DFT results

MACE-MPA-0 (machine-learned potential) gives CdMnTe2 [I-42d] (remark: not the ground state) a ΔE relative to Pmn21 of -6.66 meV per atom.

SevenNet-l3i5 (machine-learned potential) predicts that MgZnO2 [P3m1] has a ΔE relative to Pmn21 of -1.94 meV per atom.

DFT-PBE gives CuPt-ordered AlAs$_2$Ga [#160] (remark: doubtful: it includes the strain energy of another functional's geometry) a ΔE relative to Pmn21 of -9.69 meV per atom.

DFT-r2SCAN predicts that AsGa$_2$N [#115] has a ΔE relative to Pmn21 of 106.2 meV per atom.

PBE+D3(BJ) predicts that SSeZn$_2$ [#115] has a ΔE relative to Pmn21 of -3.24 meV per atom.